crystal & case & theory & remark & activation barrier (from the adsorbed state) [eV] & transition-state energy (relative to the separated reactants) [eV] \\
\hline
TiN(111) capped with a complete NH layer in place of the next N layer & reaction N-H* + HfCp(NMe2)3 → N-Hf(C5H5)(NMe2)2* + HNMe2 (HfCp(NMe2)3 = (cyclopentadienyl)tris(dimethylamido)hafnium), 0.93 nm² cell & RPBE//r²SCAN+rVV10 & r2SCAN+rVV10 missed its lab check on barriers; a higher saddle may lie on the way; crowded by its periodic images; the saddle covers only part of the step & 2.86 & 3.55 \\
α-cristobalite SiO2(101) with 4.9 NH2 per nm² & reaction N-H* + Hf(MeCp)2Me(OMe) → N-Hf(MeCp)2(OMe)* + CH4 (Hf(MeCp)2Me(OMe) = methoxo(methyl)bis(methylcyclopentadienyl)hafnium), 1.63 nm² cell & r²SCAN+rVV10 & this method missed its lab check on barriers; the slab has a lower form; the surface is metastable, as it has a lower form & 1.34 & 0.38 \\